Relaxed structures from a DFT study of Hf on Zr's site next to interstitial F in ZrO2 (P21/c)

They can include metastable forms, forms that only their symmetry keeps from distorting, and reference structures, such as a clean host or a free molecule. Many lattices were held, and may come from another functional. Learned potentials proposed many of the starting structures, and made any amorphous part.

A supercell with the defect (1 F, 1 Hf, 96 O and 47 Zr atoms, charge -1), relaxed in r2SCAN:
145
Lattice="-4.2917 -10.4497 -5.2508 4.2917 -10.4497 5.2508 -11.1685 5.2249 5.2802" pbc="T T T"
Zr -3.261 -10.278 -3.722
O -4.907 -9.147 -2.764
O -4.544 -11.795 -2.485
O -4.47 -6.585 -2.509
O -2.56 -9.548 -1.854
O -2.607 -14.746 -1.84
O -7.772 -9.537 -1.827
O -2.613 -4.33 -1.825
Zr -6.067 -10.666 -1.518
Zr -6.049 -5.464 -1.514
Zr -3.792 -13.257 -1.094
Zr -3.802 -8.079 -1.119
Zr -9.003 -8.047 -1.08
O -12.279 -7.222 -1.006
O -2.101 -17.384 -0.794
O -7.262 -12.162 -0.782
O -7.251 -6.95 -0.784
O -2.096 -6.948 -0.8
O -2.182 -12.072 -0.573
O -0.232 -19.637 -0.149
O -5.373 -14.39 -0.121
O -0.246 -14.392 -0.122
O -10.536 -9.209 -0.09
O -5.376 -9.174 -0.124
O -0.235 -9.194 -0.1
O -5.377 -3.961 -0.102
O -0.25 -3.968 -0.126
O -10.463 -3.897 -0.121
O -4.929 -11.714 0.148
O -10.018 -6.52 0.138
O -4.899 -6.505 0.122
F -12.27 -5.398 0.481
O -3.039 -13.994 0.814
O -3.028 -8.765 0.789
O -8.19 -8.748 0.811
O -8.173 -3.519 0.822
O -3.038 -3.513 0.812
O -13.497 -3.323 0.898
Zr -1.307 -18.093 1.107
Zr -6.49 -12.842 1.124
Zr -11.722 -7.556 1.093
Zr -6.49 -7.621 1.107
Zr -1.328 -7.627 1.11
Zr -11.659 -2.404 1.124
Zr -6.48 -2.398 1.127
Zr -1.32 -2.383 1.115
Zr -1.347 -12.846 1.167
Zr -4.251 -15.468 1.544
Zr 0.913 -15.453 1.516
Zr -9.419 -10.218 1.536
Zr -4.244 -10.236 1.543
Zr 0.909 -10.232 1.537
Zr -9.415 -5.002 1.523
Zr -4.241 -5.012 1.533
Zr 0.901 -5.001 1.51
Zr -4.253 0.23 1.544
O -2.525 -16.599 1.845
O -7.691 -11.342 1.844
O -7.689 -6.125 1.842
O -2.532 -6.137 1.841
O -7.673 -0.892 1.828
O -2.555 -0.903 1.831
O -2.558 -11.37 1.928
O -13.114 -6.553 2.252
O -0.654 -14.353 2.531
O -5.819 -14.337 2.52
O -10.985 -9.072 2.512
O -5.814 -9.111 2.513
O -0.668 -9.11 2.526
O -10.999 -3.897 2.524
O -5.812 -3.891 2.527
O -0.661 -3.889 2.501
O -5.841 1.341 2.533
O -5.355 -17.01 2.765
O -10.503 -11.785 2.78
O -5.351 -11.788 2.765
O -0.189 -11.794 2.772
O -5.346 -6.568 2.755
O -0.188 -6.568 2.754
O -10.539 -6.533 2.756
O -10.512 -1.368 2.758
O -5.35 -1.342 2.77
O -8.671 -14.75 3.449
O -3.458 -14.777 3.433
O -8.649 -9.553 3.446
O 1.674 -9.558 3.43
O -8.645 -4.337 3.437
O -3.473 -4.331 3.436
O -3.478 -9.538 3.454
O -8.71 0.76 3.453
Zr -6.931 -10.676 3.744
Zr -6.925 -5.444 3.737
Zr -1.756 -5.44 3.744
Zr -6.979 -15.886 3.797
Zr -12.078 -10.655 3.753
Zr -1.762 -10.664 3.771
Zr -12.083 -5.511 3.814
Zr -12.068 -0.224 3.754
Zr -6.932 -0.227 3.757
Zr -9.821 2.354 4.123
Hf -9.861 -13.255 4.185
Zr -4.658 -13.279 4.152
Zr 0.487 -13.288 4.169
Zr -9.846 -8.054 4.157
Zr 0.479 -8.055 4.165
Zr -4.681 -8.049 4.167
Zr -9.845 -2.85 4.166
Zr -4.679 -2.831 4.166
O -8.123 -12.184 4.457
O -2.954 -12.156 4.496
O 2.208 -12.166 4.464
O -8.13 -6.938 4.466
O -2.966 -6.933 4.48
O -8.111 -1.756 4.466
O -6.259 -9.171 5.136
O -1.1 -9.164 5.164
O -6.257 -3.958 5.151
O -10.937 -11.704 5.383
O -5.79 -11.711 5.382
O -0.611 -11.719 5.39
O -10.931 -6.516 5.418
O -5.787 -6.49 5.381
O -0.627 -6.494 5.386
O -10.927 -1.284 5.4
O -5.784 -1.284 5.398
O -10.882 3.935 5.398
O -9.06 1.672 6.01
O -9.076 -8.723 6.064
O -3.935 -8.709 6.098
O 1.257 -8.74 6.052
O -9.07 -3.517 6.077
O -3.918 -3.498 6.061
Zr -7.354 -7.616 6.366
Zr -2.215 -7.595 6.399
Zr -7.358 -2.396 6.379
Zr -5.113 -10.253 6.778
Zr -5.119 -4.99 6.79
O -8.518 -11.295 7.086
O -8.546 -6.122 7.107
O -3.389 -6.059 7.08
O -8.551 -0.895 7.105
O -6.689 -9.108 7.763
O -6.692 -3.869 7.782
O -6.203 -6.564 8.009
Zr -7.764 -5.444 9.014
